DFT results

crystal; symmetry; theory; strongest infrared line [cm-1]; strongest infrared line's intensity [km/mol]; total infrared intensity [km/mol]; highest polar longitudinal frequency [cm-1]
Sr3WO6; C2/m; r2SCAN; 544; 1604; 10098; 723
Zn4MnTe5; I-4; r²SCAN+rVV10 and PBEsol+U; 176; 402; 1329; 210
Rb3MgH5; I4/mcm; r2SCAN; 549; 5481; 12010; 1311
Zn2GeSiAs4; I-4; r2SCAN; 384; 423; 1304; 391
Ca2Pb; Pnma; r2SCAN; 117; 229; 697; 190
ZnAlF5·2H2O; Imma; r2SCAN; 3612; 2219; 6994; 3672
LaCrRuO6; P-1; r²SCAN+U and HSE06; 408; 2446; 11360; 744
NaDyNiWO6; P21; r²SCAN+U and HSE06; 337; 820; 9084; 892
La2W3O12; C2/c; r2SCAN; 637; 3415; 14627; 975
Sr3Mn2NbO9; P-3m1; r²SCAN+U and HSE06; 567; 6204; 25905; 789
BaSrSeS; R3m; r²SCAN+rVV10 and r²SCAN; 170; 519; 1123; 253
Ba3(CO3)Cl4; Pnma; r2SCAN; 1443; 1337; 4299; 1485
Ca3SbP; Pnma; r²SCAN+rVV10 and r²SCAN; 293; 417; 2333; 345
Ba5SrS6; C2/m; r²SCAN+rVV10 and r²SCAN; 153; 1202; 4407; 265
SrSb2O6; P63/mcm; r2SCAN; 533; 2250; 5209; 695
MnSnF4; P-1; r²SCAN+U and HSE06; 380; 309; 1943; 497